Computed values

When a Ga atom (with a share of the trapped electrons; neighbours O at 1.83, 1.86 and 1.89 Å; nearest metal In at 2.63 Å; 3.99 Å from the defect) at interstitial H (charge -1; as a hydroxyl; nearest metals Ga at 2.2 Å, Ga at 2.3 Å, Ga at 2.6 Å, Zn at 2.7 Å and Ga at 2.8 Å) in a-InGaZnO4 (cooling rate 270 K/ps) is calculated with LAK on r2SCAN geometries (remark: such values missed their lab check; a learned potential made the glass; metals trap two of the electrons, and in HSE06 such forms are almost never as stable as charge +1; includes a lasting rearrangement of the glass; the sign means little, as η is near 1), the quadrupole coupling C_Q of ⁷¹Ga is -10.0 MHz and the field-gradient asymmetry η is 0.92.